Formula & Symmetry & Theory & Formation energy from the elements [eV per atom] \\
\hline
BGa4P4Sb & R3m & r2SCAN meta-GGA & -0.18 \\